First-principles data

r²SCAN run on Co12Y2P7 (P-6, no. 174), Sc_Y center (15-fold site), on 1 of 4 sublattice sites finished: doped-site bond distance d_avg, averaged over the 15 nearest neighbours = 2.864 Å
r²SCAN run on φ-In2Ag (I4/mcm, no. 140), Au_In center, on 1 of 16 sublattice sites finished: doped-site bond distance d_avg, averaged over the 15 nearest neighbours = 3.359 Å, volumetric strain based on volume per atom = -0.904 %